## tetragonal Mn2CoIr (#119)
r²SCAN with spin–orbit coupling results
magnetic anisotropy constant: 4.24 MJ/m³
magnetic anisotropy energy: 0.46 meV per magnetic atom
magnetic anisotropy field: 23 T
magnetic hardness parameter: 5.08
bound on the energy product: 41 kJ/m³

## hexagonal YCo3GeB (#191)
r²SCAN with spin–orbit coupling results
magnetic anisotropy constant: -0.020 MJ/m³
magnetic anisotropy energy: -0.0032 meV per magnetic atom

## tetragonal Mn3Ni12Zn (#123)
r²SCAN with spin–orbit coupling results
magnetic anisotropy constant: -0.066 MJ/m³
magnetic anisotropy energy: -0.0052 meV per magnetic atom

## Sc4MnRh5 (P4/mmm)
r²SCAN with spin–orbit coupling results
magnetic anisotropy constant: -0.24 MJ/m³
magnetic anisotropy energy: -0.24 meV per magnetic atom

## Cu3Ni3Se8 (R-3m)
r²SCAN with spin–orbit coupling results
magnetic anisotropy constant: 0.15 MJ/m³
magnetic anisotropy energy: 0.080 meV per magnetic atom

## orthorhombic RhCu6Au2 (#38)
r²SCAN with spin–orbit coupling results
magnetic anisotropy constant: 0.026 MJ/m³
magnetic anisotropy energy: 0.020 meV per magnetic atom

## orthorhombic HfMoCr (#74)
r²SCAN with spin–orbit coupling results
magnetic anisotropy constant: 0.47 MJ/m³
magnetic anisotropy energy: 0.15 meV per magnetic atom

## TlMgVBr6 (C2)
r²SCAN with spin–orbit coupling results
magnetic anisotropy constant: 0.072 MJ/m³
magnetic anisotropy energy: 0.13 meV per magnetic atom

## tetragonal Co4Zn3 (#139)
r²SCAN with spin–orbit coupling results
magnetic anisotropy constant: 0.68 MJ/m³
magnetic anisotropy energy: 0.088 meV per magnetic atom
magnetic anisotropy field: 1.8 T
magnetic hardness parameter: 0.99
bound on the energy product: 173 kJ/m³

## tetragonal Mn2Pd9Ag (#123)
r²SCAN with spin–orbit coupling results
magnetic anisotropy constant: -0.48 MJ/m³
magnetic anisotropy energy: -0.27 meV per magnetic atom

## monoclinic RbCrV2O7 (#13)
r²SCAN with spin–orbit coupling results
magnetic anisotropy constant: 0.033 MJ/m³
magnetic anisotropy energy: 0.029 meV per magnetic atom

## tetragonal HfFe2Al5 (#139)
r²SCAN with spin–orbit coupling results
magnetic anisotropy constant: -1.10 MJ/m³
magnetic anisotropy energy: -0.41 meV per magnetic atom

## Fe2Pt9Cu (P4/mmm)
r²SCAN with spin–orbit coupling results
magnetic anisotropy constant: -1.19 MJ/m³
magnetic anisotropy energy: -0.65 meV per magnetic atom

## hexagonal ZrMnAs (#189)
r²SCAN with spin–orbit coupling results
magnetic anisotropy constant: 0.018 MJ/m³
magnetic anisotropy energy: 0.0055 meV per magnetic atom

## orthorhombic Ti4Mn3Cu (#47)
r²SCAN with spin–orbit coupling results
magnetic anisotropy constant: 0.085 MJ/m³
magnetic anisotropy energy: 0.020 meV per magnetic atom
magnetic anisotropy field: 0.66 T
magnetic hardness parameter: 1.02
bound on the energy product: 20 kJ/m³

## orthorhombic MnCuP (#62)
r²SCAN with spin–orbit coupling results
magnetic anisotropy constant: 0.25 MJ/m³
magnetic anisotropy energy: 0.063 meV per magnetic atom

## monoclinic Na2CrH2F8 (#12)
r²SCAN with spin–orbit coupling results
magnetic anisotropy constant: 0.0028 MJ/m³
magnetic anisotropy energy: 0.0025 meV per magnetic atom

## Cr2CoNi6 (Fmmm)
r²SCAN with spin–orbit coupling results
magnetic anisotropy constant: 0.76 MJ/m³
magnetic anisotropy energy: 0.16 meV per magnetic atom
magnetic anisotropy field: 3.8 T
magnetic hardness parameter: 1.94
bound on the energy product: 51 kJ/m³

## TiFe6Ga6 (Immm)
r²SCAN with spin–orbit coupling results
magnetic anisotropy constant: 0.074 MJ/m³
magnetic anisotropy energy: 0.014 meV per magnetic atom
magnetic anisotropy field: 0.21 T
magnetic hardness parameter: 0.34
bound on the energy product: 114 kJ/m³

## hexagonal LaCoNi (#187)
r²SCAN with spin–orbit coupling results
magnetic anisotropy constant: 0.42 MJ/m³
magnetic anisotropy energy: 0.15 meV per magnetic atom

## tetragonal VMoCo6 (#123)
r²SCAN with spin–orbit coupling results
magnetic anisotropy constant: 0.063 MJ/m³
magnetic anisotropy energy: 0.0049 meV per magnetic atom
magnetic anisotropy field: 0.43 T
magnetic hardness parameter: 0.77
bound on the energy product: 27 kJ/m³

## Mn3Rh3Se8 (R-3m)
r²SCAN with spin–orbit coupling results
magnetic anisotropy constant: 0.16 MJ/m³
magnetic anisotropy energy: 0.097 meV per magnetic atom

## RbSrVBr6 (P-31c)
r²SCAN with spin–orbit coupling results
magnetic anisotropy constant: -0.18 MJ/m³
magnetic anisotropy energy: -0.36 meV per magnetic atom

## LiOsCl6 (C2/m)
r²SCAN with spin–orbit coupling results
magnetic anisotropy constant: 1.69 MJ/m³
magnetic anisotropy energy: 1.9 meV per magnetic atom

## orthorhombic Cr2Ni5Ir (#55)
r²SCAN with spin–orbit coupling results
magnetic anisotropy constant: 0.71 MJ/m³
magnetic anisotropy energy: 0.20 meV per magnetic atom
magnetic anisotropy field: 4.2 T
magnetic hardness parameter: 2.21
bound on the energy product: 36 kJ/m³

## orthorhombic Cr3Mn3B4 (#38)
r²SCAN with spin–orbit coupling results
magnetic anisotropy constant: 0.078 MJ/m³
magnetic anisotropy energy: 0.014 meV per magnetic atom
magnetic anisotropy field: 0.21 T
magnetic hardness parameter: 0.34
bound on the energy product: 119 kJ/m³

## FePd12Cu3 (P4/mmm)
r²SCAN with spin–orbit coupling results
magnetic anisotropy constant: -0.25 MJ/m³
magnetic anisotropy energy: -0.36 meV per magnetic atom

## Zr6FeP2 (P-62m)
r²SCAN with spin–orbit coupling results
magnetic anisotropy constant: 0.21 MJ/m³
magnetic anisotropy energy: 0.22 meV per magnetic atom

## hexagonal Sc2ZrNi9 (#194)
r²SCAN with spin–orbit coupling results
magnetic anisotropy constant: 0.0042 MJ/m³

## GdGaF6 (R-3)
r²SCAN with spin–orbit coupling results
magnetic anisotropy constant: -0.0097 MJ/m³
magnetic anisotropy energy: -0.0073 meV per magnetic atom

## monoclinic VNi3Rh (#8)
r²SCAN with spin–orbit coupling results
magnetic anisotropy constant: 0.45 MJ/m³
magnetic anisotropy energy: 0.054 meV per magnetic atom
magnetic anisotropy field: 3.3 T
magnetic hardness parameter: 2.23
bound on the energy product: 23 kJ/m³

## monoclinic Cr3Ga4 (#12)
r²SCAN with spin–orbit coupling results
magnetic anisotropy constant: 0.011 MJ/m³
magnetic anisotropy energy: 0.0026 meV per magnetic atom